Calculations on Al3WTi2 in P2/m with HISS yield a calculated band gap of 0.00 eV.

With MS1, we obtain for GaTiHfC in P-3m1 a density of states within about 0.2 eV of the Fermi level of 0.313 states/eV per atom.

With r2SCAN+D3(BJ), we obtain for Sb2S2Se in R3m (remark: doubtful: two programs disagree under rev-vdW-DF2) a mean electron effective mass of 0.26 m_e.

Calculations on BiGaMg in F-43m with WC yield a Poisson's ratio (Hill average) of 0.417.

With r2SCAN, we obtain for Co4NiTa in F-43m a density of states within about 0.2 eV of the Fermi level of 1.178 states/eV per atom, a spin polarisation near the Fermi level of -59.50 % and a largest spin moment on one atom of 1.746 μB.

Calculations on Li2CaSrP2 in P-3m1 with TASK yield a mean electron effective mass of 0.52 m_e.

Calculations on AuAg5Hf6 in Cmm2 with r2SCAN yield a formation energy of -0.19 eV/atom.

With PET-MAD-S 1.6 (machine-learned potential), we obtain for Al3InSe4 in Pm-3m (-0.8% uniaxial strain along [110]) an energy relative to the unstrained cell of 0.355 meV/atom and a uniaxial stress, positive in tension of -0.606 GPa.

Calculations on Ir4NbMg3 in P4/mmm with HSE06 yield a calculated band gap of 0.00 eV.

Calculations on ordered Ba0.25Ca0.75O in Cmmm with r2SCAN yield a formation energy of -3.03 eV/atom.

With r2SCAN, we obtain for NaH2I in Pmmn a density of 2.384 g/cm³, a mean distance to the nearest neighbour of 1.957 Å, a lattice constant a of 4.467 Å and a lattice constant b of 4.487 Å.

With MACE-MPA-0 (machine-learned potential), we obtain for CuCrTe4 in P2/m ((100) biaxial strain, ε∥ = +3%, ε⊥ = 0) a lowest optical phonon at the zone centre (negative if imaginary) of 45.17 cm⁻¹.